Crystal; Case; Method; Remark; Result
interstitial O near the interface of Al2O3 on cation-terminated In0.5Ga0.5As(001); 0.7 Å into the In0.5Ga0.5As from interface 2, the lower cation-terminated (001) face of In0.5Ga0.5As against Al2O3, bonded to 1 Al + 1 Ga + 1 In at charge 0, bonded to 1 Al + 1 Ga at charge -2; r²SCAN; "one site in one model; one charge is only metastable; the defect moves or rebonds away from this site; the same calculation in HSE06 missed its lab check"; E(0/-1) − E_V, with E_V of In0.5Ga0.5As 0.96 eV
In vacancy near the interface of pseudomorphic In0.5Ga0.5As on InP(001); 3.7 Å deep in InP, measured from interface 1, 4-fold coordinated by P; HSE; "one site in one model; a metastable level; the defect moves or rebonds away from this site; not converged with the cell's size; this method missed its lab check"; "E(-1/-2) − E_V, with E_V of In0.5Ga0.5As 0.47 eV; thermodynamic transition level (-1/-2), energy below the conduction band edge of In0.5Ga0.5As 0.04 eV; E(-1/-2) − E_V, with E_V of InP 0.93 eV; thermodynamic transition level (-1/-2), energy below the conduction band edge of InP 0.39 eV"